DFT results

formula & system & theory & remark & result \\
\hline
OH-terminated a-InGaZnO4, 6.9 OH/nm² & etch step *Ga + *OH + HI(g) → *Ga-I + H2O(g) (HI turning OH into H2O, with its I going to Ga), 1.16 nm² supercell & r2SCAN+rVV10 & not checked against measurements; one patch of a glass that a learned potential made; the surface is metastable, as it has a lower form & E_ads before reaction (negative = bound) -0.48 eV; E_rxn, isolated reactants to isolated products -0.99 eV; energy change from the separated reactants to the products as adsorbed, desorption not included -1.70 eV; desorption energy of the gaseous reaction product 0.71 eV \\
Si0.5Ge0.5(100) fully covered by OH–Si–Ge–H dimers, with the adsorbates on alternating sides of the row & etch step (*Ge)(*GeH)(*Si)Si(OH) + HBr(g) → (*Ge)(*GeH)(*Si)SiBr + H2O(g) (HBr replacing OH), reacting Si initially bonded to O (1.66 Å), Si (2.36 Å), Ge (2.40 Å) and Ge (2.47 Å), breaking the 1.66 Å bond, cell area 1.22 nm² & rev-vdW-DF2//r2SCAN+rVV10 & not checked against measurements; one random arrangement of the alloy & adsorption energy E_ads before reaction (negative = exothermic) -0.46 eV; E(separated products) − E(separated reactants) -0.35 eV; energy of reaction from infinitely separated reactants to surface-bound products prior to desorption -0.71 eV; energy required to desorb the volatile reaction product 0.36 eV \\
α-quartz SiO2(0001) with 9.7 OH per nm², all in geminal Si(OH)2 pairs & etch step (*O)2Si(OH)2 + HF(g) → (*O)SiF(OH)2 + *OH (HF breaking the Si-O back bond), 1.44 nm² supercell & r2SCAN+rVV10 & not checked against measurements & E_ads before reaction (negative = bound) -0.58 eV; product energy with respect to the separated reactants -0.02 eV; E_rxn at the lowest-energy site found, separated reactants → product -0.29 eV \\
otherwise hydrogen-covered germanium (110) surface & reaction NH3(g) → NH2* + H* (dissociative adsorption) at two bonded surface atoms (bare Ge and bare Ge), 1.36 nm² supercell & r2SCAN+rVV10 & not checked against measurements & E_ads before reaction (negative = bound) -1.20 eV; E_rxn (product vs. separated reactants) -1.20 eV \\
Si(100)-(2×1), with one H on each dimer atom & etch step (*Si)2(*SiH)SiCl + H2O(g) → (*Si)2SiCl(OH) + *SiH2 (H2O breaking the Si-Si dimer bond), 1.18 nm² cell & HSE06-D3(BJ)//r2SCAN+rVV10 & not checked against measurements & adsorption energy E_ads before reaction (negative = exothermic) -0.21 eV; energy of reaction (infinitely separated reactants to product) -0.76 eV \\
chlorinated α-Al2O3(0001), with 5.1 terminal Cl and 5.1 bridging OH per nm² & etch step *AlCl + *OH + HCl(g) → *AlCl-Cl + H2O(g) (HCl turning OH into H2O), 1.37 nm² supercell & rev-vdW-DF2//r2SCAN+rVV10 & not checked against measurements & E_ads before reaction (negative = bound) -0.17 eV; E_rxn, isolated reactants to isolated products 1.07 eV \\
H-passivated Si0.75Ge0.25(001)-(2×1) strained to the Si lattice constant (−1.0%) & reaction Si2H6(g) + H* → SiH3* + SiH4(g) (exchange with a surface group; the molecule's Si atom gives one of its own H atoms to the leaving group, and takes the surface's) at a surface Si atom, 2.36 nm² supercell & ωB97M-V//r2SCAN+rVV10 & not checked against measurements; one random arrangement of the alloy & E_ads before reaction (negative = bound) -0.50 eV; energy of reaction between isolated reactants and isolated products -0.33 eV; E_rxn with the gaseous product still adsorbed, relative to the separated reactants -0.54 eV; energy cost of desorbing the gaseous product from the surface 0.21 eV \\
bare monoclinic ZrO2(-111) & reaction SiMe3(NMe2) → SiMe3* + NMe2* (dissociative adsorption), 1.33 nm² cell & HSE06-D3(BJ)//r2SCAN+rVV10 & not checked against measurements & E_ads before reaction (negative = bound) -1.48 eV; E_rxn (product vs. separated reactants) -1.11 eV; energy of reaction from isolated reactants to product, at the best site identified -2.01 eV \\
fluorinated monoclinic HfO2(001), with 7.6 bridging F per nm² & etch step HBr(g) → Br (on 1 Hf) + H (on 1 O) (HBr splitting its H-Br bond, starting over Hf and O), 1.06 nm² cell & RPBE//r2SCAN+rVV10 & not checked against measurements; the surface is metastable, as it has a lower form & E_ads before reaction (negative = bound) 0.03 eV; product energy with respect to the separated reactants -0.57 eV \\
clean GaN(10-10) & reaction N2H4(g) → N2H3* + H* (dissociative adsorption; N2H3 goes to the Ga atom and H to the N atom) at two bonded surface atoms (bare Ga and bare N), 1.32 nm² cell & HSE06-D3(BJ)//r2SCAN+rVV10 & not checked against measurements & E_ads before reaction (negative = bound) -2.11 eV; E_rxn (product vs. separated reactants) -3.13 eV \\
hydroxylated wurtzite ZnO(0001) with 5.6 bridging OH/nm² & reaction O-H* + Ga(NMe2)3 → O-Ga(NMe2)2* + HNMe2 (first ligand exchange), 1.08 nm² supercell & rev-vdW-DF2//r2SCAN+rVV10 & not checked against measurements; the polar slab has an unscreened field & E_ads before reaction (negative = bound) -2.25 eV; energy of reaction between isolated reactants and isolated products -1.95 eV; energy change from the separated reactants to the separated products, at the energetically preferred site found -2.04 eV; E_rxn with the gaseous product still adsorbed, relative to the separated reactants -2.75 eV; energy cost of desorbing the gaseous product from the surface 0.80 eV \\
(100) face of β-ZrF4 & ligand transfer F* + TiCl4 → Cl* + TiFCl3, which hands Cl to a top Zr atom (originally bonded to 6 F), 1.54 nm² supercell & RPBE//r2SCAN+rVV10 & not checked against measurements & E_ads before reaction (negative = bound) 0.77 eV; E_rxn, isolated reactants to isolated products 0.13 eV; energy change from the separated reactants to the products as adsorbed, desorption not included 1.01 eV; desorption energy of the gaseous reaction product -0.88 eV \\
(0001) LaF3 surface & ligand transfer F* + BCl3 → Cl* + BFCl2, which hands Cl to a top La atom (originally bonded to 9 F), 1.33 nm² supercell & RPBE//r2SCAN+rVV10 & not checked against measurements & E_ads before reaction (negative = bound) -0.11 eV; E_rxn, isolated reactants to isolated products -0.48 eV; energy change from the separated reactants to the products as adsorbed, desorption not included -0.25 eV; desorption energy of the gaseous reaction product -0.22 eV \\
OH-covered a-Ta2O5 with 4.7 OH nm⁻² & reaction O-Hf(C5H5)(NMe2)2* + H2O → O-Hf(C5H5)(NMe2)(OH)* + HNMe2 (co-reactant's ligand exchange; following O-H* + HfCp(NMe2)3 → O-Hf(C5H5)(NMe2)2* + HNMe2; the grafted Hf is bonded to one O of the surface), 1.27 nm² supercell & HSE06-D3(BJ)//r2SCAN+rVV10 & not checked against measurements; one patch of a glass that a learned potential made & E_ads before reaction (negative = bound) -0.70 eV; energy change from the separated reactants to the separated products, at the energetically preferred site found -1.03 eV \\
β-Si3N4(0001) with 6.0 OH and 6.0 NH per nm² & etch step (*N)2(*NH)SiF + HCl(g) → (*N)(*NH)SiClF + *NH (HCl breaking the Si-N back bond (to *N)), 1.50 nm² cell & HSE06-D3(BJ)//r2SCAN+rVV10 & not checked against measurements; the surface is metastable, as it has a lower form & adsorption energy E_ads before reaction (negative = exothermic) -0.30 eV; energy of reaction (infinitely separated reactants to product) 1.16 eV; ΔEr for the best of the sites examined (separated reactants to product) 0.58 eV \\
(111)-oriented palladium with a clean surface & etch step CH3Cl(g) → CH3 (on 1 Pd) + Cl (on 3 Pd) (CH3Cl breaking its C-Cl bond), 1.05 nm² supercell & RPBE//r2SCAN+rVV10 & not checked against measurements; its electronic state is in doubt & E_ads before reaction (negative = bound) 0.15 eV; product energy with respect to the separated reactants -0.29 eV \\